First-principles data

Crystal, Case, Functional, TS bond length of the new Ge-Si bond [angstrom], TS bond length of the new H-Si bond [angstrom], Saddle-point distance R(Ge···H) of the bond broken in the reaction [angstrom]
bare (001) face of silicon in its (2×1) phase, "reaction GeH3C4H9(g) → GeH2C4H9* + H* (dissociative adsorption) at neighbouring atoms of two dimers in one row (bare Si and bare Si), 2.36 nm² cell", r2SCAN+rVV10, 3.13, 1.67, 1.78